Calculated properties

With r2SCAN+SOC, we obtain for a Sr_{i}[0] center in Bi2 In1 Sr1 (space group P4/mmm, No. 123) (calculated in a cell of 32 atoms) a density of states within about 0.4 eV of the Fermi level of 0.431 states/eV per atom.